According to TASK, Cs2Ac2SeS3 [Pm] (+0.8% uniaxial strain along [100]) has a calculated band gap of 4.14 eV.
According to BEEF-vdW, L12 CrPt3 [Pm-3m] (+0.75% isotropic strain within the (001) plane) has a calculated band gap of 0.00 eV.
At the HSE06 level, A15 trichromium silicide (-2.4% isotropic strain within the (001) plane) shows a calculated band gap of 0.00 eV. When unstrained Cr3Si (A15, Pm-3n) is measured, the band gap is 0 eV (metallic, no gap).
According to LDA, AgCu5 [R32] has a calculated band gap of 0.00 eV.
According to GLLB-SC, rutile stannic oxide [P42/mnm] (-2% isotropic strain within the (110) plane) has a calculated band gap of 3.58 eV. Experiment gives unstrained SnO2 (rutile, P42/mnm) a band gap of 3.5 eV.
According to PBEsol, Zr2Al3 [P4/m] has a calculated band gap of 0.00 eV.
At the HSE06 level, Ba2Ag [I4/mmm] shows a calculated band gap of 0.00 eV.
According to HSE06, LaRuSi [P4/nmm] has a calculated band gap of 0.00 eV.
At the HSEsol+SOC level, ordered In0.125Ga0.875Se0.75S0.25 [P3m1] (uniaxially strained by +2% along [11-20], zero transverse strain) shows a calculated band gap of 1.44 eV.
According to HSE06, MnNiSi4 [P4/mmm] has a calculated band gap of 0.00 eV.
According to HSEsol, Cd2GeTe4 [I-4] (using the Hg2GeTe4 cell parameters) has a calculated band gap of 1.29 eV.
At the HSE12s level, AgCu2GaS4 [I-42m] shows a calculated band gap of 0.00 eV.
According to PBEsol+DMFT, Hf2MoPd [Fm-3m] has a calculated band gap of 0.00 eV.
According to HSE06, Ca4OS3 [Pmn21] (+1.2% shear strain between [100] and [010]) has a calculated band gap of 3.90 eV.
According to SCAN, CoCu2In [P4/mmm] has a calculated band gap of 0.00 eV.
At the HSE06 level, BaSr3Zn4O8 [Pm] shows a calculated band gap of 3.81 eV.
According to HSE06, CoIrGe2 [Pmn21] (+2% uniaxial strain along [010]) (remark: doubtful: it relaxed to a cell whose proportions differ from the given one's by over 8%) has a calculated band gap of 0.00 eV.
According to r2SCAN, CaZn4Se5 [I-4m2] has a calculated band gap of 1.86 eV.
At the HSE06 level, Ta2O5 [C2/m] (at 12 GPa) shows a calculated band gap of 3.68 eV. In experiments on Ta2O5 (phase not stated) at ambient pressure, the band gap is 4.0 eV (approximate).
According to MS2, YWN3 [Cmcm] has a calculated band gap of 1.29 eV.
At the HSEsol level, AlB2P3 [P3m1] (+1.5% [0001] uniaxial strain) shows a calculated band gap of 0.57 eV.
According to optB88-vdW, ScZrInGa [P4mm] has a calculated band gap of 0.00 eV.
According to WC+SOC, tetragonal YC2 [I4/mmm] (-2% biaxial strain in the (001) plane) has a calculated band gap of 0.00 eV. Experimentally, unstrained YC2 (CaC2 type (C11a), body-centred tetragonal, I4/mmm) has a band gap of 0 eV (a metal, no gap).
According to PBEsol+D3(BJ), ordered HgTeSe1.5S0.5 [Cm] has a calculated band gap of 0.27 eV.